Computed values

* InAlSb2 (No. 156), neutral missing Sb atom (next to 1 Al and 3 In), 36-site supercell, all Δμ = 0 relative to the elemental phases: r²SCAN (remark: doubtful) formation energy 2.3 eV
* Ge5SiN8 (Pm), neutral Ge vacancy (site 1 of 5), 28-atom cell, from the pure elements: PBEsol formation energy 9.5 eV
* MgPbSeTe (No. 160), neutral Li interstitial defect, 28-site supercell, all Δμ = 0 relative to the elemental phases: r²SCAN (remark: doubtful) formation energy 0.1 eV
* CuCrOS (No. 6), neutral missing Cr atom (6-fold site), 32-site supercell, all Δμ = 0 relative to the elemental phases: LDA (remark: doubtful: it includes the strain energy of another functional's geometry) formation energy 1.9 eV
* HfZrSe4 (No. 119), neutral missing Hf atom, 30-site supercell, all Δμ = 0 relative to the elemental phases: r²SCAN (remark: doubtful: it includes the strain energy of another functional's geometry) formation energy 6.7 eV
* Hf4SnGeSi2O16 (No. 115), neutral antisite Sn on the Hf sublattice (site 3 of 3), 24-site supercell, all Δμ = 0 relative to the elemental phases: TPSS (remark: doubtful: it includes the strain energy of another functional's geometry) formation energy 6.2 eV
* α-CsCl, neutral missing Cl atom, in the chlorine-rich limit, using a cell of 32 atoms: PBE (remark: doubtful: it includes the strain energy of another functional's geometry) formation energy 5.8 eV
* InGaN2 (No. 156), neutral Li interstitial defect, +1% biaxial strain in the (0001) plane of the ordered structure, 36-atom supercell, referenced to the pure elements: LDA (remark: doubtful: it includes the strain energy of another functional's geometry) formation energy 0.3 eV
* CdZnSe2 (P-4m2), neutral H interstitial, 32-atom cell, from the pure elements: PBE (remark: doubtful: it includes the strain energy of another functional's geometry) formation energy 2.6 eV
* anti-La2O3-type Mg3Sb2, neutral Mg interstitial, 45-atom supercell at -1.5% equibiaxial strain parallel to (0001), Mg-rich growth conditions: optB86b-vdW (remark: doubtful: it includes the strain energy of another functional's geometry) formation energy 1.4 eV
* HfZrSe2Te2 (No. 156), neutral missing Zr atom, 24-site supercell, all Δμ = 0 relative to the elemental phases: PBE+D3(BJ) (remark: doubtful: the cell, or its vacuum, may be too small for this result) formation energy 5.1 eV
* Sn3GeO8 (Pmmm), neutral O vacancy (site 3 of 4), 24-atom cell, from the pure elements: LAK (remark: doubtful: it includes the strain energy of another functional's geometry) formation energy 4.9 eV
* InAl2Sb3 (P3m1), neutral In-on-Sb antisite (next to 3 Al and 1 In), 24-atom cell, from the pure elements: PBEsol+D3 (remark: doubtful: it includes the strain energy of another functional's geometry) formation energy 1.7 eV
* Ga4TeSe2S (No. 156), neutral antisite Se on the S sublattice, 32-site supercell, all Δμ = 0 relative to the elemental phases: PBE+D3(BJ) (remark: doubtful) formation energy 0.2 eV
* YGe2SbTe5 (No. 156), neutral antisite Te on the Sb sublattice, 36-site supercell, all Δμ = 0 relative to the elemental phases: MACE-MPA-0 (machine-learned potential) (remark: doubtful: it includes the strain energy of another functional's geometry) formation energy 0.8 eV
* Pb2HfTiO6 (No. 25), neutral antisite Hf on the Ti sublattice, 40-site supercell, all Δμ = 0 relative to the elemental phases: r²SCAN formation energy -1.0 eV
* Sc2InGaO6 (No. 164), neutral antisite Ga on the Sc sublattice, 30-site supercell, all Δμ = 0 relative to the elemental phases: TPSS (remark: doubtful: it includes the strain energy of another functional's geometry) formation energy 3.4 eV
* Ti2InN3 (No. 164), neutral missing N atom (next to 6 Ti), 24-site supercell, all Δμ = 0 relative to the elemental phases: PET-OMat-S (machine-learned potential) formation energy 4.0 eV
* W2MoSi6 (No. 21), neutral missing Mo atom, 36-site supercell, all Δμ = 0 relative to the elemental phases: PBEsol (remark: doubtful: it includes the strain energy of another functional's geometry) formation energy 2.9 eV
* Ga7PAs5Sb (No. 8), neutral antisite P on the As sublattice (site 3 of 5), 42-site supercell, all Δμ = 0 relative to the elemental phases: LDA (remark: doubtful: it includes the strain energy of another functional's geometry) formation energy 0.0 eV
* In3GaAs2Sb2 (No. 160), neutral missing Ga atom, 32-site supercell, all Δμ = 0 relative to the elemental phases: AM05 (remark: doubtful: it includes the strain energy of another functional's geometry) formation energy 2.5 eV
* Ga2TeSe (No. 187), neutral antisite Ga on the Te sublattice, 32-site supercell, all Δμ = 0 relative to the elemental phases: PBE+D3(BJ) formation energy 2.0 eV
* In2PAs (No. 8), neutral missing P atom (site 2 of 3), 24-site supercell, all Δμ = 0 relative to the elemental phases: PBE (remark: doubtful) formation energy 2.2 eV
* Li2Si (No. 166), neutral missing Li atom (13-fold site), in the silicon-rich limit, using a cell of 24 atoms: PET-OMat-S (machine-learned potential) formation energy 0.8 eV
* Ag (No. 225), neutral C interstitial defect, 27-site supercell, all Δμ = 0 relative to the elemental phases: PBE (remark: doubtful) formation energy 4.0 eV
* ZrTiN (No. 31), neutral antisite Ti on the Zr sublattice, 24-site supercell, all Δμ = 0 relative to the elemental phases: LDA (remark: doubtful: it includes the strain energy of another functional's geometry) formation energy 0.2 eV
* TaSi3C4 (No. 8), neutral missing Si atom (site 1 of 3), 24-site supercell, all Δμ = 0 relative to the elemental phases: PBEsol formation energy 2.1 eV
* bixbyite In2O3, neutral missing In atom (site 2 of 2), in the oxygen-rich limit, using a cell of 40 atoms: MACE-MPA-0+D3(BJ) (machine-learned potential) formation energy 3.6 eV
* V6PtSi (No. 200), neutral missing Pt atom, 32-site supercell, all Δμ = 0 relative to the elemental phases: PET-OMat-S+D3(BJ) (machine-learned potential) formation energy 5.0 eV
* CoCuAl2 (No. 123), neutral antisite Cu on the Co sublattice, 32-site supercell, all Δμ = 0 relative to the elemental phases: SevenNet-l3i5 (machine-learned potential) (remark: doubtful: it relaxed to a cell whose proportions differ from the given one's by over 8%) formation energy 0.9 eV
* SnGeSiN4 (No. 6), neutral missing Sn atom (site 1 of 2), 28-site supercell, all Δμ = 0 relative to the elemental phases: PBE+D3 (remark: doubtful: it includes the strain energy of another functional's geometry) formation energy 7.8 eV
* In6P5As (C222), neutral In vacancy (next to 4 P), 24-atom cell, from the pure elements: PBEsol (remark: doubtful) formation energy 4.1 eV